Calculated properties

TaAlBa2O6 in Fm-3m
functional: RPBE
transverse speed of sound in a polycrystal: 3.424 km/s
elastic Debye temperature: 477.2 K